r2SCAN meta-GGA predicts that MnV4S8 (space group F-43m) has a volume of 18 Å3/atom.
r2SCAN meta-GGA gives Lu3Y13O24 (space group C2, monoclinic) a lutetium 5d occupation number per atom of 1.2, a lutetium 5d band centre (filled states only, valence band top at zero) of -2.11 eV, a lutetium 4f occupation number per atom of 14, a lutetium 4f band centre (filled states only, valence band top at zero) of -1.37 eV, an yttrium 4d occupation number per atom of 1.2 and an yttrium 4d band centre (filled states only, valence band top at zero) of -2.11 eV.
r2SCAN meta-GGA predicts that Ca3Zn2Ge4 (space group C2/m, monoclinic) has an ε2 at 3 eV excluding the intraband (Drude) term of 22 and an ε2 at 5 eV excluding the intraband (Drude) term of 6.9.
r2SCAN meta-GGA gives ScTi3Rh4 (space group P4/mmm, tetragonal) a reflectivity (450 nm) of 47 %, a reflectivity (550 nm) of 43 %, a reflectivity (633 nm) of 48 % and a reflectivity (650 nm) of 50 %.
r2SCAN meta-GGA predicts that YCuGa2Al (space group I-4m2, tetragonal) has an average Bader charge of Y of 1.65 e, an average Bader charge of Cu of -0.49 e, an average Bader charge of Ga of -1.31 e and an average Bader charge of Al of 1.46 e.
r2SCAN+U gives double perovskite NiMnIn2O6 a magnitude of CQ(Mn) of 14.2 MHz, a highest ν_NQR(Mn) of 3.78 MHz, a zz component of the In electric-field-gradient tensor in its principal axis system of -9.10 ×10²¹ V/m², a ηQ(In) of 0.72, a magnitude of CQ(In) of 170 MHz and a highest ν_NQR(In) of 27.1 MHz.
r2SCAN meta-GGA gives Ni6Pt (space group C2/m, monoclinic) an elastic constant C44 of 74.5 GPa, an elastic constant C55 of 123 GPa, an elastic constant C66 of 136 GPa, an elastic constant C15 of 31.2 GPa, an elastic constant C25 of -14.6 GPa and an elastic constant C35 of -14.8 GPa.
r2SCAN+U gives Ca2HfVO6 (space group C2/m, monoclinic) a modulus of the V atomic spin moment with SO coupling of 0.78 μB.